Computed values

| Formula | Symmetry | System | Functional | Remark | Average nearest-neighbor distance [Å] | Film thickness (nucleus to nucleus) [Å] | Shortest nearest-neighbor distance [Å] |
|---|---|---|---|---|---|---|---|
| CaFeNiSi$_2$ (100) | I$\bar{4}$m2, No. 119 | t$_{film}$ = 9.7 Å | r2SCAN | doubtful | 2.413 | 8.137 | 2.225 |
| PtB (11$\bar{2}$0) | P$\bar{3}$m1, No. 164 | t$_{film}$ = 9.2 Å | r2SCAN | - | 1.998 | 7.598 | 1.862 |
| GdAg$_2$ (101) | I4/mmm, No. 139 | t$_{film}$ = 13.7 Å | PBEsol | - | 2.926 | 12.05 | 2.831 |
| La$_8$PtAu$_2$ (110) | C2/m, No. 12 | t$_{film}$ = 10.0 Å | r2SCAN | - | 2.987 | 9.463 | 2.799 |